Simulation summary

Within r²SCAN, Be (P63/mmc) (in tension along [10-10], other stresses relaxed) is found to have a volume change at 15% tensile strain of 13.6 %, a volume change at 17.5% tensile strain of 15.7 %, a volume change at 20% tensile strain of 17.5 %, a volume change at 22.5% tensile strain of 19.2 %, a volume change at 25% tensile strain of 21.1 % and a volume change at 27.5% tensile strain of 22.8 %.

The band of the rock of CH3 bonded to O (6 modes per cell) at the reacting site before the step O-Hf(OMe)3* + H2O → O-Hf(OH)(OMe)2* + MeOH (earlier: Hf(OMe)4 monomer binds at O-H and loses OMe as MeOH) on α-cristobalite SiO$_2$(101) slab bearing 4.9 single silanols (≡Si-OH) per square nanometer of surface (A$_{cell}$ = 1.6 nm²) was studied in r2SCAN+rVV10 (remark: such values missed their lab check in r2SCAN+rVV10), where its harmonic wavenumber of the lowest mode in the band equals 1172 cm^-1, its highest harmonic frequency in the band equals 1185 cm^-1, its band position in the harmonic approximation with the electric vector perpendicular to the surface equals 1184 cm^-1 and its band position (harmonic, electric vector parallel to the surface) equals 1179 cm^-1.

anatase TiO$_2$:Pb,Ta (1 Pb and 2 Ta at Ti sites, 16-formula-unit cell) (most stable ordering identified (P1), optimized at zero stress, undistorted anatase axes labeled so that a ≤ b, single-domain state at 0 K and fixed strain) was studied in DFT-LDA (remark: the same calculation in r2SCAN+rVV10 missed its lab check; the cell is polar, so this may be a frozen ferroelectric's response; the gap is narrow, which makes responses unsure), where its differential permittivity along b averaged over fields from −1 to +1 MV/cm equals 45.3, its ΔP$_b$ at 1 MV/cm (stiffer polarity) equals 3.83 μC cm⁻², its b-axis energy storage density (ESD) at 1 MV/cm in the stiffer sense equals 1.90 J/cm³, its induced polarisation along the b axis at 1 MV/cm (softer polarity) equals 4.02 μC cm⁻² and its dielectric energy density at 1 MV/cm applied in the more easily polarised sense of the b axis equals 2.03 J/cm³.

Within HSE06 on r2SCAN+rVV10 geometries, wurtzite AlN with Ga on 16.7% of the cation sites and La on 16.7% of the cation sites (stress-free, one quasi-random Al32Ga8La8N48 cell, uniform polarization reversal through the layered hexagonal structure) is found to have a calculated band gap (at the transition state) of 2.66 eV.

Within r2SCAN+rVV10, rearranged bare-surface C54-TiSi$_2$(001) with 11.5 Br atoms per nm² adsorbed (A = 1.57 nm² per surface cell) (remark: a rebuilt layer, which a real surface needn't reach) is found to have an avg. Bader partial charge prior to modification, surface Si binding 1 added Br of -0.55 e, an avg. Bader partial charge, surface Si carrying 1 added Br, after modification of 0.12 e, a mean length of the intact back bonds to Si, Ti before the modification (surface Si bonded to 1 Br of the added atoms) of 2.550 Å and a mean length of the intact back bonds to Si, Ti after the modification (surface Si bonded to 1 Br of the added atoms) of 2.675 Å.

The etch step *Ta + *OH + HF(g) + HF(g) → *Ta-F + HF(g) + H2O(g) (HF turning OH into H2O, with a second HF as the proton's relay) on Ta$_2$O$_5$ (amorphous, OH surface density 4.7/nm²) (at a site with one Ta that starts bonded to O at 1.88, O at 1.89, O at 1.90, O at 1.91 and O at 2.05 Å, 1.27 nm² cell) was studied in HSE06-D3(BJ)//r2SCAN+rVV10 (remark: not checked against measurements; a barrierless path may exist; a higher saddle may lie on the way; a lower path may exist; one patch of a glass that a learned potential made; the surface is metastable, as it has a lower form), where its reaction barrier measured from the adsorbed initial state equals 0.55 eV, its transition state energy E$_{TS}$ referenced to the free reactants equals -0.80 eV, its backward barrier from the surface-bound products equals 0.74 eV and its ΔE$_{overall}$ (maximum of later-state minus earlier-state energy, incl. desorption) equals 1.17 eV.

Within harmonic transition-state theory on RPBE//rev-vdW-DF2, bond cleavage in HCOOH* to yield HCOO* and H* on Ir(111) with an acetylacetonate adlayer of 3.1 ligands nm⁻² (1.61 nm² cell, acac: acetylacetonate) (remark: the layer rearranges into a lower form than its reference; the layer has a lower arrangement that the search missed; counts from the reactant's rearranged layer; the top may be too high, as its layer is in a higher form than the reactant's; the search may have missed a lower arrangement of the layer) is found to have a log₁₀ of the forward rate constant k$_f$ (s⁻¹) at 200 °C of -8.4, a log₁₀ of the forward rate constant k$_f$ (s⁻¹) at 300 °C of -4.9 and a log₁₀ of the forward rate constant k$_f$ (s⁻¹) at 400 °C of -2.4.

Within TASK on r2SCAN geometries, cubic diamond (Fd-3m) with 0.781% substitution of C by As (dopant density 1.4×10²¹ cm⁻³) (neutral dopants on a regular lattice, r2SCAN cell of the dopant-free crystal, SOC off) (remark: not checked against measurements) is found to have a Fermi level position above the CBM (pristine host, same electron density, compensating jellium) of 0.284 eV.

The complex formed by the O vacancy and Mg incorporated on the Ti sublattice in rutile (TiO$_2$) (charge +1, spin 1/2, about C1 symmetry, nucleus: Ti with 6 O at 1.86 to 2.04 Å, 4.51 Å from the atom with the most spin) was studied in r2SCAN on HSE06 geometries (remark: this charge is never the stable one), where its ⁴⁷Ti QCC equals -21.5 MHz and its integrated spin magnetization in the atom's Voronoi volume equals 0.000 electrons.

CH$_3$C(C)CH* dissociating to CH$_2$C(C)CH* + H* on Al/Cu-terminated θ-CuAl$_2$(101) was studied in harmonic transition-state theory on optB88-vdW//rev-vdW-DF2 (remark: the same calculation in rev-vdW-DF2 missed its lab check on barriers), where its log₁₀ of the forward rate constant k$_f$ (s⁻¹) at 200 °C equals -1.3, its log₁₀ of the forward rate constant k$_f$ (s⁻¹) at 300 °C equals 1.1, its log₁₀ of the forward rate constant k$_f$ (s⁻¹) at 400 °C equals 2.8 and its log10 of the reverse rate constant in s⁻¹ at 300 °C, per site at unit coverages equals 5.0.

interstitial H in a non-crystalline In-Sn-Zn mixed oxide (In:Sn:Zn = 4:1:1 by moles of metal) (independent structural model 4 with 150 atoms) was studied in DD-PBE0 (remark: a learned potential made the glass; the activation energy is too high, to judge by measurements on In-Ga-Zn oxides), where its E$_m$ (long-range, from the deepest site), q = +1 equals 1.25 eV.

Within r2SCAN with HSE06 band edges, interstitial N in MgZn7Se8 (F-43m) (an ordered alloy) (remark: a lower state may be missing; the host's gap may be too narrow) is found to have a (+/0) charge transition level above the VBM of 0.65 eV, a (+/0) charge transition level below the CBM of 1.84 eV, a (0/-) charge transition level above the VBM of 1.70 eV and a (0/-) charge transition level below the CBM of 0.79 eV.